Computed values

Formula & Space group & Case & Theory & Remark & Average outward breathing displacement of the defect's nearest neighbours [angstrom] & Maximum atomic displacement in the host lattice [angstrom] \\
\hline
Ta4Cr9 & R-3m & neutral Ta vacancy (16-fold site), 52-atom cell & r²SCAN & - & -0.036 & 0.077 \\
MnHgC$_{4}$N$_{4}$S$_{4}$ & P1 & $\mathrm{C_{N}}$ (q = 0), supercell size: 28 atoms & r²SCAN & - & -0.206 & 0.467 \\
NbW3S2Se6 & Imm2 & neutral S vacancy, 24-atom cell & r2SCAN+rVV10 & - & 0.122 & 0.376 \\
Ga3Al4P4As3 & R3m & neutral Ga vacancy (site 3 of 3), 42-atom cell & r²SCAN & - & -0.213 & 0.249 \\
Y$_{8}$Pt$_{3}$PSe$_{4}$ & R$\bar{3}$m & $\mathrm{P_{Pt}}$ (q = 0), supercell size: 32 atoms & GGA-PBEsol & - & -0.026 & 0.041 \\
La$_{3}$Se$_{2}$S & P$\bar{3}$m1 & $\mathrm{V_{La}}$ (q = 0) (next to 6 Se), supercell size: 24 atoms & r²SCAN & - & 0.007 & 0.035 \\
ZrRuFeSn intermetallic & F$\bar{4}$3m & $\mathrm{Fe_{Sn}}$ (q = 0), supercell size: 32 atoms & r²SCAN & doubtful & -0.078 & 0.079 \\
Fe$_{3}$CoNi$_{8}$ intermetallic & Cmmm & $\mathrm{Co_{Fe}}$ (q = 0) (next to 1 Co and 11 Ni), supercell size: 24 atoms & r²SCAN & - & -0.010 & 0.014 \\
potassium monouranate & I4/mmm & $\mathrm{V_{U}}$ (q = 0), supercell size: 35 atoms & GGA-PBEsol & - & 0.290 & 0.334 \\
SrIrIn$_{2}$Ga$_{2}$ intermetallic & Pmma & $\mathrm{V_{Ir}}$ (q = 0), supercell size: 24 atoms & r²SCAN & - & -0.081 & 0.272 \\
Mg$_{2}$Rh$_{2}$Zn intermetallic & P4/mbm & $\mathrm{V_{Zn}}$ (q = 0), supercell size: 40 atoms & r²SCAN & - & -0.111 & 0.128 \\
CaBi$_{2}$ZrO$_{6}$ (calcium bismuth zirconium oxide) & R3 & $\mathrm{Zr_{Bi}}$ (q = 0) (site 2 of 2), supercell size: 30 atoms & HSE & - & -0.342 & 0.723 \\
Zr$_{2}$Ir$_{3}$PtSi$_{4}$ (zirconium iridium platinum silicide) & P$\bar{4}$m2 & $\mathrm{V_{Ir}}$ (q = 0) (5-fold site), supercell size: 40 atoms & r²SCAN & - & -0.216 & 0.243 \\
Au8Ag3In2 & Cmmm & neutral Au-on-Ag antisite (12-fold site), 26-atom cell & r²SCAN & - & 0.005 & 0.015 \\
TaMo$_{3}$Si$_{2}$Ge$_{6}$ & Pm & $\mathrm{V_{Mo}}$ (q = 0) (next to 7 Ge and 2 Si), supercell size: 24 atoms & r²SCAN & - & -0.015 & 0.254 \\
Y$_{8}$As$_{4}$PSe$_{3}$ & R$\bar{3}$m & $\mathrm{V_{As}}$ (q = 0) (site 2 of 2), supercell size: 32 atoms & r²SCAN & - & 0.013 & 0.038 \\
Ba$_{2}$CaYTe$_{4}$ (barium calcium yttrium telluride) & P2/m & $\mathrm{V_{Te}}$ (q = 0) (next to 3 Ba, 2 Ca and 1 Y), supercell size: 32 atoms & r²SCAN & - & -0.037 & 0.090 \\
HfZrCS & P6$_{3}$mc & $\mathrm{V_{Hf}}$ (q = 0), supercell size: 32 atoms & r²SCAN & - & 0.128 & 0.128 \\
ordered Mg$_{0.125}$Cd$_{0.875}$Se$_{0.75}$Te$_{0.25}$ & C2 & $\mathrm{Cd_{Te}}$ (q = 0), supercell size: 32 atoms & r²SCAN & - & -0.113 & 0.875 \\
V$_{8}$GaC$_{4}$ (vanadium gallium carbide) & P$\bar{1}$ & $\mathrm{v_{V}}$ (q = 0) (site 4 of 4), supercell size: 26 atoms & r²SCAN & - & -0.068 & 0.121 \\
CdZn2O3 & Pm & neutral Cd vacancy (site 1 of 2), 24-atom cell & r²SCAN & - & 0.106 & 0.205 \\
ZnIn$_{6}$GeN$_{8}$ & Pm & $\mathrm{Ge_{In}}$ (q = 0) (site 6 of 6), supercell size: 32 atoms & r²SCAN & - & -0.223 & 0.242 \\
Sc$_{5}$Si$_{3}$ (scandium silicide) & P6$_{3}$/mcm & $\mathrm{V_{Sc}}$ (q = 0) (15-fold site), supercell size: 32 atoms & r²SCAN & - & 0.012 & 0.160 \\
La$_{4}$Pt$_{3}$Zn intermetallic & Pmm2 & $\mathrm{V_{Pt}}$ (q = 0) (site 3 of 3), supercell size: 32 atoms & r²SCAN & - & 0.072 & 0.125 \\